Computed values

Calculations on CaLaAlO4 in I4mm with r2SCAN yield an E_f of -3.5 eV/atom. Calculations on stannous orthophosphate (Sn₃(PO₄)₂) in C2/c with r2SCAN yield a calculated derivative of the smallest direct gap with respect to ln V of 4.15 eV and a K of 21.8 GPa. With r2SCAN, we obtain for MgZn3Ga in P21/m an E_f of 0.0 eV/atom. With r2SCAN, we obtain for ZrCoZn₂ in Cmcm a 4d-projected local density of states at the Fermi level per eV per zirconium atom of 1.20, a 3d-projected local density of states at the Fermi level per eV per cobalt atom of 0.84 and a 3d-projected local density of states at the Fermi level per eV per zinc atom of 0.020. With r2SCAN, we obtain for CaMnN3 in Cmcm an average volume per atom of 13 Å³ per atom. Calculations on CaAg₃Cl₆ in P1̄ with r2SCAN+rVV10 shifted to the HSE06 gap yield an index of refraction at 30° to the a-axis for a wavelength of 589 nm of 1.20, a n(589 nm) at 13° from c of 1.82 and an index of refraction at 63° to the a-axis for a wavelength of 589 nm of 1.83. Calculations on WCrAl2 in P4mm with r2SCAN yield a N(EF) including spin-orbit coupling of 0.42 per eV per atom and an atomization energy per atom with SOC of 4.61 eV/atom. With r2SCAN, we obtain for Y5ScIn6 in Immm a CIELAB lightness L* of 82, a CIELAB red-green coordinate a* of 0.00, a CIELAB b* of -1 and a chroma (C*ab) of 1. With r2SCAN with spin–orbit coupling, we obtain for V₂P₃O₁₀ in P2₁/m a V orbital magnetic moment (spin quantization axis along b) of -0.037 μB and a mL(V) with the spin axis along [1 0 0.43] of -0.036 μB. With r2SCAN+rVV10, we obtain for HfTiN2Br2 in Pmm2 an average volume per atom of 20 Å³ per atom. Calculations on LaGaOS2 in Pbcm with r2SCAN shifted to the HSE06 gap yield a n(0) of 2.43, an electronic contribution to the dielectric constant of 5.90, a 589 nm refractive index of 2.54, a Δn(λ → ∞) of 0.135, a Δn at 589 nm of 0.151 and a νd of 16. Calculations on C₁₆H₁₂BrNO₂ in P1̄ with r2SCAN+rVV10 yield an E_f of -0.1 eV/atom. With r2SCAN, we obtain for HfZnGa in P6₃/mmc a N(EF) including spin-orbit coupling of 0.32 per eV per atom. With r2SCAN, we obtain for CaAg₃Al₅ in Cmcm an Ag–Al nearest-neighbor distance of 2.54 Å and a Ca–Ag nearest-neighbor distance of 3.26 Å. With r2SCAN+U+rVV10, we obtain for CsTlMoCl₆ in P312 a spacing between the uppermost valence band and the next one of like spin of 0.50 eV. With r2SCAN+U shifted to the HSE06 gap, we obtain for LaCoB₅O₁₀ in P2₁/c an index of refraction at 12° to the a-axis for a wavelength of 589 nm of 1.76, a refractive index for 589 nm light polarised parallel to the b-axis of 1.78 and a n(589 nm) at 53° from c of 1.80. With r2SCAN, we obtain for BaLa2Co in R-3m (remark: elastically unstable) an elastic modulus c11 of 34.0 GPa, an elastic modulus c12 of 20.1 GPa, an elastic modulus c13 of 9.6 GPa, an elastic modulus c33 of 31.0 GPa, an elastic modulus c44 of 2.1 GPa and an elastic modulus c14 of 4.5 GPa. With r2SCAN, we obtain for ScTi₂InC in P4/mmm a real part of the relative permittivity at 633 nm of 14 and an ε2 at 633 nm of 18. Calculations on RbSrUBr₆ in P3̄1c with r2SCAN+U yield a calculated Eg (direct) of 2.58 eV and a calculated band gap in the presence of spin-orbit coupling of 2.34 eV. Calculations on RbFeBr₃ in C2/c with r2SCAN+U+rVV10 yield a net magnetization of 0.0 μB/atom. Calculations on Pb₂CuUSe₅ in Cmc2₁ with r2SCAN+rVV10 yield a U 5f electron count per atom (filled states) of 2.8, a centroid of the occupied U 5f PDOS (E_VBM = 0) of -1.23 eV, a Se 4p electron count per atom (filled states) of 4.5 and a centroid of the occupied Se 4p PDOS (E_VBM = 0) of -2.65 eV. With r2SCAN, we obtain for Y₃Ni₄Ga₄ in I4̄3m a free-carrier plasma frequency of 2.94 eV, a Fermi velocity vF (rms) of 3.31 ×10⁵ m/s, a ρ0λ product of 20.2 ×10⁻¹⁶ Ω m² and a charge-current spin polarization Pj of 44 %. With r2SCAN+U, we obtain for V3O2(BO3) in P21212 a c-axis electron effective mass of 2.2 m₀, a me* along a of 4.0 m₀ and an electron effective mass me* along the b direction of 7.8 m₀. With r2SCAN+rVV10, we obtain for HgNp₂Cl₆ in C2/m a centroid of the occupied Cl 3p PDOS (E_VBM = 0) of -3.66 eV. Calculations on Pt₂InSn in P6̄m2 with r2SCAN yield a ρλ along the worst axis of 18.2 ×10⁻¹⁶ Ω m². With HSE06, we obtain for NiMnF₆ in R3̄ a calculated Eg (direct) of 4.30 eV. Calculations on Cs2LiYAt6 in Fm-3m with r2SCAN+rVV10 yield an energy spacing of the two uppermost valence bands of 0.00 eV. Calculations on MnSnF₄ in I4₁md with r2SCAN+U yield an ab-plane effective electron mass of 2.2 m₀ and a c-axis electron effective mass of 1.7 m₀. With r2SCAN, we obtain for Sc₈AsP₃Te₄ in R3̄m an average volume per atom of 22 Å³ per atom. Calculations on PrRh₄B₄ in P4₂/nmc with r2SCAN yield an imaginary part of the interband dielectric function at 3 eV of 14 and an imaginary part of the interband dielectric function at 5 eV of 9.6. With r2SCAN+U, we obtain for Sr₂RhPuO₆ in P2₁/c a Rh–O nearest-neighbor distance of 2.04 Å, a Pu–O nearest-neighbor distance of 2.12 Å and a Sr–O nearest-neighbor distance of 2.52 Å. Calculations on K₂GaSb₂ in Pnma with r2SCAN+rVV10 yield a mean net atomic charge of K from Bader analysis of 0.77 e, a mean net atomic charge of Ga from Bader analysis of 0.07 e and a mean net atomic charge of Sb from Bader analysis of -0.81 e.